Calculations on an In atom (bonded to 6 O; 3.11 Å from the defect) at interstitial H (charge -1; as H on metal; nearest metals Zn at 1.8 Å, In at 1.9 Å, Zn at 2.5 Å, Ga at 2.8 Å and In at 3.1 Å) in amorphous InGaZnO4 of low density (5.53 g/cm³) with r2SCAN (remark: not checked against measurements; a learned potential made the glass; usually not the lowest form at this charge; without the cell's charged background, about 0.2 eV higher per unit of positive charge; with the core hole its sign may differ) yield an initial-state In 1s binding-energy shift (relative to its element's mean in the defect-free film) of -0.17 eV and an initial-state In 1s binding-energy shift (relative to the same atom without the defect) of -0.06 eV.
With r2SCAN, we obtain for an In atom (bonded to 5 O; to 6 O without the defect; 2.45 Å from the defect) at an O vacancy (charge +2; the missing O was bonded to 2 In and 1 Ga; nearest metals In at 2.3 Å, Ga at 2.4 Å, In at 2.4 Å, In at 2.7 Å and Ga at 3.5 Å) in amorphous oxide with a metal composition of In:Ga:Zn = 2:1:1 (remark: not checked against measurements; a learned potential made the glass; includes a lasting rearrangement of the glass; without the cell's charged background, about 0.2 eV higher per unit of positive charge; with the core hole its sign may differ) an initial-state In 1s binding-energy shift (relative to its element's mean in the defect-free film) of 0.31 eV and an initial-state In 1s binding-energy shift (relative to the same atom without the defect) of -0.18 eV.
Calculations on an In atom (bonded to 5 O; 3.77 Å from the defect) at an O vacancy holding two H (charge +2; as one H on metal and a hydroxyl; the missing O was bonded to 3 In; nearest metals In at 2.1 Å, In at 2.5 Å, Zn at 2.8 Å, In at 2.9 Å and Zn at 3.4 Å) in amorphous oxide with a metal composition of In:Ga:Zn = 4:2:3 with r2SCAN (remark: not checked against measurements; a learned potential made the glass; without the cell's charged background, about 0.2 eV higher per unit of positive charge; with the core hole its sign may differ) yield an initial-state In 1s binding-energy shift (relative to its element's mean in the defect-free film) of 0.34 eV and an initial-state In 1s binding-energy shift (relative to the same atom without the defect) of 0.20 eV.
Calculations on an In atom (bonded to 6 O; to 5 O without the defect; 3.52 Å from the defect) at an O vacancy (charge +2; the missing O was bonded to 3 In; nearest metals In at 2.3 Å, In at 2.3 Å, In at 2.5 Å, In at 3.1 Å and In at 3.2 Å) in amorphous oxide with a metal composition of In:Ga:Zn = 10:1:1 with r2SCAN (remark: not checked against measurements; a learned potential made the glass; without the cell's charged background, about 0.2 eV higher per unit of positive charge; with the core hole its sign may differ) yield an initial-state In 1s binding-energy shift (relative to its element's mean in the defect-free film) of -0.06 eV and an initial-state In 1s binding-energy shift (relative to the same atom without the defect) of 0.09 eV.
With r2SCAN, we obtain for an In atom (bonded to 6 O; 3.19 Å from the defect) at an O vacancy holding one H (charge +1; as H on metal; the missing O was bonded to 2 In and 1 Zn; nearest metals In at 2.1 Å, In at 2.1 Å, Zn at 2.2 Å, In at 3.2 Å and Zn at 3.2 Å) in amorphous In-Ga-Zn oxide (In:Ga:Zn = 5:1:3) (remark: not checked against measurements; a learned potential made the glass; without the cell's charged background, about 0.2 eV higher per unit of positive charge; with the core hole its sign may differ) an initial-state In 1s binding-energy shift (relative to its element's mean in the defect-free film) of -0.03 eV and an initial-state In 1s binding-energy shift (relative to the same atom without the defect) of 0.04 eV.
Calculations on an In atom (bonded to 5 O; to 6 O without the defect; 2.44 Å from the defect) at an O vacancy holding one H (charge +1; as H on metal; the missing O was bonded to 3 In and 1 Ga; nearest metals Ga at 2.0 Å, In at 2.3 Å, In at 2.4 Å, In at 2.5 Å and In at 2.9 Å) in amorphous oxide with a metal composition of In:Ga:Zn = 3:1:1 with r2SCAN (remark: not checked against measurements; a learned potential made the glass; without the cell's charged background, about 0.2 eV higher per unit of positive charge; with the core hole its sign may differ) yield an initial-state In 1s binding-energy shift (relative to its element's mean in the defect-free film) of 0.19 eV and an initial-state In 1s binding-energy shift (relative to the same atom without the defect) of 0.34 eV.
With r2SCAN, we obtain for an In atom (with a share of the trapped electrons; neighbours O at 2.07, 2.13, 2.27 and 2.34 Å; nearest metal In at 2.97 Å; 1.72 Å from the defect) at an O vacancy (charge 0; the missing O was bonded to 4 In; nearest metals In at 1.7 Å, In at 2.1 Å, In at 2.2 Å, In at 2.4 Å and Ga at 3.4 Å) in amorphous oxide with a metal composition of In:Ga:Zn = 3:1:2 (remark: not checked against measurements; a learned potential made the glass; includes a lasting rearrangement of the glass; with the core hole its sign may differ) an initial-state In 1s binding-energy shift (relative to its element's mean in the defect-free film) of 0.03 eV and an initial-state In 1s binding-energy shift (relative to the same atom without the defect) of 0.23 eV.
Calculations on an In atom (bonded to 5 O and 1 H; to 5 O without the defect; 2.00 Å from the defect) at interstitial H (charge -1; as H on metal; nearest metals In at 1.8 Å, In at 2.0 Å, In at 3.0 Å, Ga at 3.0 Å and Zn at 3.2 Å) in amorphous oxide with a metal composition of In:Ga:Zn = 2:1:2 with r2SCAN (remark: not checked against measurements; a learned potential made the glass; usually not the lowest form at this charge; without the cell's charged background, about 0.2 eV higher per unit of positive charge; with the core hole its sign may differ) yield an initial-state In 1s binding-energy shift (relative to its element's mean in the defect-free film) of -0.20 eV and an initial-state In 1s binding-energy shift (relative to the same atom without the defect) of -0.41 eV.